Simulation summary

[r2SCAN meta-GGA] h-ZrRuP in P-62m, +1% biaxial strain in the (11-20) plane, other dimensions held: E(ε) − E(0) = 4.544 meV/atom, mean biaxial stress (tension positive) = 4.808 GPa
[PBEsol+D3] nitrogen in P6_3/mmc, -2% biaxial strain in the (0001) plane (remark: doubtful): harmonic mean of the directional hole effective masses = 3.451 m₀
[HSE06 hybrid DFT] Ba3PbO4 in Amm2: a = 5.362 Å, lattice parameter b = 7.885 Å, cell parameter along the c axis = 7.767 Å, crystallographic density Dx = 6.910 g/cc, mean nearest-neighbour (NN) spacing = 2.505 Å
[MACE-MPA-0+D3(BJ) (machine-learned potential)] AuCa2O2Cl in R-3m: lowest zone-center optical phonon frequency (negative if imaginary) = 74.52 cm-1
[TASK] Zn2LuSbO6 in C2/m: theoretical Eg^dir = 3.397 eV
[PBE0] Pb6SSeTe4 in Cm: theoretical Eg^dir = 1.649 eV
[DFT (PBEsol)] Pb3HgSSe3 in Pm, on the lattice of Cd3HgSSe3: median photon energy of the optical transitions = 2.673 eV
[HSE06 hybrid DFT] H-type lanthanum disilicate in P-1: theoretical Eg^dir = 6.865 eV
[MACE-MPA-0 (machine-learned potential)] VCr2B4 in Immm: B0 = 316 GPa
[HSE06 hybrid DFT] ScCsSe2O8 in P-3m1, on the lattice of ScTlSe2O8: electron band mass = 0.61 m₀
[DD-RSH-CAM] C8O4Te2 in Pnnm: theoretical Eg^dir = 2.437 eV
[DFT-LDA] Mg-Al-Ga compound MgAl2Ga in I-4m2: E_form = 0.03 eV per atom
[BEEF-vdW] Sr4AgCu3 in Pmm2: atomic volume = 30.4 Å^3/atom
[SevenNet-l3i5 (machine-learned potential)] Ru8Ge (ruthenium germanide) in I4/mmm: VRH shear modulus G = 53.46 GPa, aggregate Young's modulus Y (VRH) = 151.1 GPa, stiffness matrix element C11 = 328.8 GPa, stiffness matrix element C12 = 269.4 GPa, stiffness matrix element C13 = 263.9 GPa, stiffness matrix element C33 = 354.9 GPa
[MS1] Sc4PSeS2 in P2/m: DOS near EF (about ±0.2 eV) = 0.418 states/eV per atom
[HSE06 hybrid DFT] B2 cobalt monosilicide: net spin moment = 0.47 μ_B/atom